DFT results

hydrogen-doped c-SrTiO$_3$ (Pm-3m) (H on 4.17% of O sites, 2.1×10²¹ H atoms per cm³), neutral dopants in a periodic supercell, undoped r2SCAN lattice parameters, without SOC by HSE06 on r2SCAN geometries (remark: this method missed its lab check) => calculated ΔE$_g$ on doping (host-like band edges) 0.221 eV
fragmentation of surface-bound SiHCH$_2$CHCH$_2$ into CH$_2$CHCH$_2$ and SiH adsorbates on NiSi(010) (Ni and Si in the terminating layer, unit cell edges b < a < c) by harmonic transition-state theory on rev-vdW-DF2 (remark: this method missed its lab check on barriers) => log10 of the forward rate coefficient in s⁻¹ at 200 °C 3.6, log10 of the forward rate coefficient in s⁻¹ at 300 °C 5.2, log10 of the forward rate coefficient in s⁻¹ at 400 °C 6.4, lg(k$_{rev}$/s⁻¹) at 300 °C, site-normalised, unit coverages 5.0
gaseous MgH(NEt2)⁺, doublet, cation of: (diethylamido)hydridomagnesium by ωB97X-D3(BJ) => zero-point vibrational energy 3.866 eV
hydroxylated α-Al$_2$O$_3$(0001) with 15.3 bridging OH per nm², reaction O-H* + GeCl4 → O-GeCl3* + HCl (first ligand exchange), computational cell spanning 1.37 nm^2 by r2SCAN+rVV10 => ΔZPE (adsorbed reactants → transition state) -0.03 eV, zero-point vibrational energy (ZPVE) correction to the transition state energy with respect to the isolated reactants -0.01 eV, ZPE correction to the pre-reaction adsorption energy 0.01 eV, ΔZPE (separated reactants → separated products) -0.13 eV
defect complex of an oxygen vacancy and an added fluorine atom near the a-La$_2$O$_3$/a-SiO$_2$ heterointerface, 6.1 Å from interface 1 on the amorphous La$_2$O$_3$ side by r²SCAN (remark: one site in one model; a metastable level in HSE06; includes a wider rearrangement of the stack; the same calculation in HSE06 missed its lab check) => E(+2/+1) − E$_V$, with E$_V$ of amorphous La$_2$O$_3$ 0.33 eV
the reaction HI* → H* + I* on Ru(0001) precovered with 5.9 C2H5 per nm², 1.02 nm² cell by rev-vdW-DF2 (remark: not checked against measurements) => ΔE$_r$ (each adsorbed species calculated separately) -2.12 eV
(101) surface of α-cristobalite SiO$_2$ with a single-silanol density of 4.9 nm⁻², N atom (in C4H13N2O3Si; bonded to 2 C and Si; accepting an H bond from O) of the adsorbed product of the step O-SiH(NMe2)2* + O3 → O-Si(NMe2)2(OOOH)* (earlier: SiH(NMe2)3 binds at O-H and loses NMe2 as HNMe2), coverage 0.61 × 10¹⁴ cm⁻² by r2SCAN ΔSCF on r2SCAN+rVV10 geometries (remark: its lab check passed, but had no case like this; the product may have lower forms) => BE(N 1s) relative to E$_{vac}$ of the surface prior to adsorption (single-line experimental calibration) 404.61 eV
(111) face of silicon with every top atom singly terminated by hydrogen and a subsequent HCl loading of 1.7 nm⁻², recoil ejection of H from the surface, H recoil perpendicular to and away from the surface, outermost site, 1 H–Si surface bond, cell area 1.15 nm², 0 K by HSE06 on r2SCAN geometries (remark: the same calculation in r2SCAN missed its lab check on differences between elements' cohesive energies) => frozen-geometry removal energy E$_{rem}$ of neutral H 3.63 eV
TiB$_2$ (space group P6/mmm), nitrogen interstitial, another low-energy site, N with 2 B and 3 Ti neighbors, 1.61 Å from the nearest ideal B lattice position by r²SCAN (remark: rough, from a coarse k-mesh) => relaxation volume ΔV$_{rel}$ 9.3 Å^3
otherwise clean AlN(10-10), reaction H2(g) + C2H5* → H* + C2H6(g) (exchange with a surface group; the molecule's H atom bonds to the surface group's C atom, and the rest of the molecule stays on the surface) at a surface Al atom, a neighbouring N bears H, 1.23 nm² cell by HSE06-D3(BJ)//r2SCAN+rVV10 (remark: not checked against measurements) => barrier height referenced to the adsorbed state 0.93 eV, transition state energy with respect to the isolated reactants 0.60 eV, reverse barrier from the adsorbed products 1.22 eV
CH$_3$C(CH$_2$)NH$_2$ on the Co/Si-terminated (110) surface of CoSi$_2$ by optB88-vdW//rev-vdW-DF2 (remark: the same calculation in rev-vdW-DF2 missed its lab check on binding energies) => free energy of adsorption with harmonic vibrational contributions at 200 °C and 10 Pa -0.28 eV, free energy of adsorption with harmonic vibrational contributions at 300 °C and 10 Pa 0.02 eV, free energy of adsorption with harmonic vibrational contributions at 400 °C and 10 Pa 0.32 eV
clean monoclinic HfO$_2$(-111) surface, surface Hf atom (bonded to 6 O, and to N of the adsorbate; 0.9 Å below the adsorbate-free surface's top heavy atom; one of 3 alike) beside the adsorbed product of the step Sn(NMe2)4 → Sn(NMe2)3* + NMe2*, coverage 0.76 × 10¹⁴ cm⁻² by HSE06 ΔSCF on r2SCAN+rVV10 geometries (remark: its lab check passed, but had no case like this; its calibration, in a metal, may not carry over; the product may have lower forms; less sure for a transition metal in a compound) => BE(Hf 4f7/2) relative to E$_{vac}$ of the surface prior to adsorption (single-line experimental calibration) 21.60 eV